DFT results

WS$_2$/BiTeBr van der Waals heterostructure by r²SCAN+rVV10 with HSE06 band edges => conduction band offset of WS$_2$ with respect to BiTeBr 1.857 eV
BiSb$_3$Te$_6$ (space group Cm, #8), Te-on-Sb antisite defect (TeSb), at (0.5, 0, 0.5), Wyckoff 2a by HSE06 => (+1/0) donor level above the valence band 0.36 eV, (+1/0) donor level below the conduction band 0.15 eV, (0/-1) acceptor level above the valence band 0.38 eV, (0/-1) acceptor level below the conduction band 0.14 eV
monoclinic titanium monoxide by r²SCAN+U => 3d-projected electron count per Ti site in the occupied bands 2.5, Ti 3d-band center vs. VBM (occupied states) -2.71 eV, 2p-projected electron count per O site in the occupied bands 5.0, O 2p-band center vs. VBM (occupied states) -6.31 eV
CaCl$_8$Na$_2$Os (space group P2/m, #10), 189Os Mössbauer spectrum by r²SCAN+rVV10 => e²qQ for Os 22.55 mm/s, Os-site V$_{zz}$ 31.7 ×10²¹ V/m², Os-site field-gradient asymmetry parameter 0.07